Q: What does rev-vdW-DF2 give for *Ni(NO) → *Ni + *NO on NiSi(111), Ni/Si-terminated (remark: this method missed its lab check; the surface itself rearranges)?
A: The activation barrier relative to the adsorbed reactant is 0.59 eV.